First-principles data

1. Lu2O2(O2) [C2/m], interstitial Mg: the study of a defect (r²SCAN, against HSE06's band edges) E_form (mid-gap Fermi level, growth conditions favoring the defect) 2.79 eV, interstitial formation energy at mid-gap (elemental reference) -3.16 eV
2. ScVGe [I4/mmm]: r²SCAN ρ_calc 5.26 g/cm3, decomposition energy (negative if stable) -20 meV/atom, cohesive energy (E_coh) 4.90 eV/atom, DOS at E_F 0.46 per eV per atom
3. MoSi35C36 [P3m1, #156]: r²SCAN ρ_calc 3.34 g/cm3, decomposition energy (negative if stable) 53 meV/atom, cohesive energy (E_coh) 6.40 eV/atom
4. Ca47TiSn16O16 [I4/mmm, #139]: r²SCAN total magnetic moment per atom 0.00 μ_B/atom
5. Cu16Hg7BeGe8S32 [Cm]: r²SCANh ρ_calc 5.37 g/cm3, decomposition energy (negative if stable) 9 meV/atom
6. NaLaSe2 [R-3m, #166]: HSE06 calculated minimum direct energy gap 3.40 eV
7. NaCaYCdF8 [Pmmm]: r²SCAN heat of formation -3.68 eV/atom
8. MgHf2N3 [Pnma, #62], (010)-oriented surface: r²SCAN r2SCAN E_ads(H2O, molecular) -0.77 eV
9. AgMg2AlS4 [I-42m, #121]: r²SCAN, without spin-orbit coupling, over all directions conduction-band effective mass 0.27 m₀
10. Ho5AsS4 [Immm, #71], (010)-oriented surface: r²SCAN surface energy σ 0.74 J/m²
11. La2Cu7Ga3 [P2/m, #10], (100)-oriented surface: r²SCAN surface energy σ 1.32 J/m²
12. CaLaCr2O6 [Pmn21]: HSE06 calculated minimum direct energy gap 1.33 eV
13. BaIrAgH6 [F-43m, #216]: PBEsol calculated minimum direct energy gap 3.20 eV
14. CuNbN2 [R-3m, #166]: a search for surface states (r²SCAN) (remark: the crystal distorts in a learned potential) calculated band gap of the surface at the semilocal level 0.46 eV
15. La9Ni5O19 [Pmma, #51]: r²SCAN heat of formation -2.90 eV/atom
16. AgPtPS2 [Cmc21, #36]: HSE06 calculated minimum direct energy gap 1.34 eV, bandgap calculated with spin–orbit coupling (SOC) 0.97 eV
17. CaRhAgH6 [F-43m, #216]: HSE06 calculated bandgap 3.35 eV
18. SmVO4 [I41/a, #88], ion: H, by: interstitial, directions: 3: a search for hops corrected in HSE06 (with a learned potential, which alone relaxed some or all structures) 3D migration barrier of interstitial H (HSE06) 0.593 eV
19. Er3Sb2Se [Immm, #71], (010)-oriented surface: r²SCAN r2SCAN E_ads(NH3, molecular) -1.10 eV
20. Zr2AsTe2 [R-3m]: LDA total magnetic moment per atom 0.00 μ_B/atom
21. Ni(SCN)2 [C2/m, #12], (001)-oriented surface: the study of adsorption in HSE06+D4 (starting from r²SCAN+rVV10's structures) CO adsorption energy (HSE06+D4) -0.12 eV
22. chalcopyrite LiInTe2: HSE06 calculated bandgap 2.30 eV [measured: band gap 1.46 eV (chalcopyrite)]
23. ThReB4 [Cmmm, #65], (221)-oriented surface: r²SCAN+rVV10 work function Φ 3.88 eV
24. NaGaO2 [Pbca, #61]: HSE06 calculated bandgap 4.60 eV
25. Fe9Ti7O24 [P1, #1]: r²SCAN+U mean atomic volume 10.5 Å³ per atom
26. SrRuO3 [Pnma], (010) surface: r²SCAN DFT-r2SCAN OH adsorption energy -0.32 eV
27. Sr2AgIn3 [Cm, #8]: r²SCAN bulk elastic modulus 42 GPa
28. Hg3CdTe4 [P-43m, #215], (100)-oriented surface: r²SCAN valence band maximum below the vacuum level 5.34 eV
29. AgAs2 [P21/c, #14]: derived from HSE06, and from the study of doping limits (r²SCAN, against HSE06's band edges) energy span from the hole-doping limit to the electron-doping limit 1.20 eV
30. Sr2NbO3N [Cmcm, #63]: r²SCAN heat of formation -2.71 eV/atom
31. MnGa2O4 [Fd-3m]: r²SCAN+U calculated minimum direct energy gap 2.27 eV, bandgap calculated with spin–orbit coupling (SOC) 2.27 eV
32. Zr8NbSi7O32 [I-4, #82]: PBE0 (remark: the magnetic order is undecided) maximum local moment m_max 0.40 Bohr magnetons, saturation magnetic polarisation J_s 0.02 T